First-principles data

HSE06 predicts that monoclinic O4TiV (P21/m, no. 11) has a theoretical band gap of 2.74 eV.
HSEsol+SOC predicts that hexagonal Bi2PTi6 (P-62m, no. 189) has a theoretical band gap of 0.00 eV.
HSE06 gives tetragonal Ge2O8TiZr (I-4, no. 82) a theoretical band gap of 4.40 eV.
HSE06 predicts that trigonal Cu2P2Sn (P-3m1, no. 164) has a theoretical band gap of 0.00 eV.
HSE06 gives trigonal Al6Cu2Ru (10-10) (P-3m1, no. 164) (10.5 Å film) a theoretical band gap of 0.00 eV.
r²SCAN predicts that monoclinic CoSbSc4 (110) (C2/c, no. 15) (12.8 Å film) has a theoretical band gap of 0.00 eV.
r²SCAN+D3(BJ)-ATM gives orthorhombic CMo2 (001) (Pnnm, no. 58) (10.5 Å film) a theoretical band gap of 0.00 eV. When bulk MoC0.5 (alloy, β, hexagonal, P63/mmc) is measured, the band gap is 0 eV (a metal, no gap).
evGW0@r²SCAN predicts that tetragonal BaCaPb (001) (P4/nmm, no. 129) (8.4 Å film) has a theoretical band gap of 0.86 eV.
r²SCAN gives trigonal AuCuPd2Sn4 (11-20) (P-3m1, no. 164) (10.3 Å film) a theoretical band gap of 0.00 eV.
HSE06 predicts that monoclinic Al5Ga4InP4Sb6 (Cm, no. 8) has a theoretical band gap of 0.71 eV.
r²SCAN predicts that tetragonal Mg4SbSn (101) (P4/mmm, no. 123) (3.9 Å film) has a theoretical band gap of 0.00 eV.
LDA predicts that tetragonal Cl5FPb2 (I4mm, no. 107) has a theoretical band gap of 0.85 eV.
PBEsol predicts that tetragonal NpOS (100) (P4/nmm, no. 129) (7.5 Å film) (remark: doubtful) has a theoretical band gap of 0.00 eV.
HISS predicts that the (10-10) surface of CsMgBr3 (P63/mmc) (19.6 Å film) has a theoretical band gap of 5.90 eV.
HSE06 predicts that orthorhombic AgHgIS (010) (P212121, no. 19) (7.6 Å film) has a theoretical band gap of 2.86 eV.
HISS predicts that trigonal As2O6Ra (10-11) (P-31m, no. 162) (13.9 Å film) has a theoretical band gap of 5.85 eV.
HSE06 predicts that tetragonal AgAl2LiS4 (I-4, no. 82) has a theoretical band gap of 3.90 eV.
HISS+SOC predicts that monoclinic AgAlCdTe3 (010) (Cm, no. 8) (8.9 Å film) has a theoretical band gap of 2.48 eV.
HSEsol predicts that tetragonal GeIn2STe2 (100) (I4mm, no. 107) (8.4 Å film) has a theoretical band gap of 0.29 eV.
SG4 predicts that a 2D slab of monoclinic S2Se4Sn2Ta (C2/m, no. 12) (1 layer) has a theoretical band gap of 0.00 eV.
optB88-vdW gives rhombohedral Ba2IrNiZn6 (11-20) (R-3m, no. 166) (13.2 Å film) a theoretical band gap of 0.00 eV.
HSE12s gives cubic CaSiSr (110) (F-43m, no. 216) (5.2 Å film) a theoretical band gap of 0.59 eV.
TASK gives the (010) surface of ScBiSe3 (P21/m) (7.9 Å film) a theoretical band gap of 2.14 eV.
HSE06 gives hexagonal AlC2GaTa4 (P-6m2, no. 187) a theoretical band gap of 0.00 eV.
HSE06 gives hexagonal La2O6ScY (P-6m2, no. 187) a theoretical band gap of 3.03 eV.
PBEsol predicts that orthorhombic Al3Ni3Ru2Si2 (Amm2, no. 38) has a theoretical band gap of 0.00 eV.
HSE06 predicts that orthorhombic Al3Mn (Fmmm, no. 69) has a theoretical band gap of 0.00 eV. Measurements on Al3Mn (phase not stated) find a band gap of 0 eV (metallic, no gap).
PBEsol predicts that orthorhombic As2Ga3In2Sb3 (Imm2, no. 44) has a theoretical band gap of 0.00 eV.
HSE12s predicts that tetragonal Cl5Cs2MoO (I4mm, no. 107) has a theoretical band gap of 3.13 eV.
HISS predicts that TaNi4Ga (C2/m) has a theoretical band gap of 0.00 eV.
r²SCAN+rVV10 gives monoclinic Lu2MgO6Ti (P21/c, no. 14) a theoretical band gap of 3.78 eV.
HSE06 gives orthorhombic FH3K2Mg (Immm, no. 71) a theoretical band gap of 4.63 eV.